Q: What does r2SCAN+rVV10 with HSE06 band edges give for a P atom occupying a S lattice site (P<sub>S</sub>) in PtS<sub>2</sub> (space group R-3m)?
A: The PL FWHM (300 K, electron capture, initial charge 0) is 0.25 eV.

Q: What does r2SCAN+rVV10 with HSE06 band edges give for a Ga atom occupying a Sb lattice site (Ga<sub>Sb</sub>) in orthorhombic Sb<sub>2</sub>Se<sub>3</sub> (Wyckoff site 4c, atomic coordinates 0.36, 0.25, 0.96) (remark: further charges may be stable)?
A: The free-to-bound emission linewidth at 300 K (hole capture in charge state -2) is 0.40 eV.

Task: estimate the r2SCAN+rVV10 with HSE06 band edges result for a substitutional S dopant (S<sub>Se</sub>) in gray Se.
Answer: free-to-bound emission linewidth at 300 K (hole capture in charge state -2) 0.31 eV

Task: estimate the r2SCAN with HSE06 band edges result for an Al atom occupying a Si lattice site (Al<sub>Si</sub>) in γ-Ca<sub>2</sub>SiO<sub>4</sub> (remark: further charges may be stable).
Answer: PL FWHM (300 K, electron capture, initial charge 0) 0.73 eV

Q: What does r2SCAN with HSE06 band edges give for a S atom occupying a P lattice site (S<sub>P</sub>) in Mg<sub>3</sub>Si<sub>6</sub>P<sub>8</sub> (space group P4<sub>3</sub>32) (24e Wyckoff site, (x, y, z) = (0.11, 0.14, 0.38))?
A: The free-to-bound emission linewidth at 300 K (hole capture in charge state -1) is 0.45 eV.

Task: estimate the r2SCAN with HSE06 band edges result for S on O's site in TbPO4 (space group I41/amd) (remark: further charges may be stable).
Answer: PL FWHM (300 K, electron capture, initial charge +2) 1.13 eV

Task: estimate the r2SCAN with HSE06 band edges result for Al vacancy in CuAu-ordered GaAlAs2 (space group P-4m2) (remark: further charges may be stable).
Answer: free-to-bound emission linewidth at 300 K (hole capture in charge state -3) 0.19 eV

Q: What does r2SCAN+rVV10 with HSE06 band edges give for the In vacancy (V<sub>In</sub>) in MgInAlTe<sub>4</sub> (space group I-4) (remark: further charges may be stable)?
A: The PL FWHM (300 K, electron capture, initial charge 0) is 0.44 eV.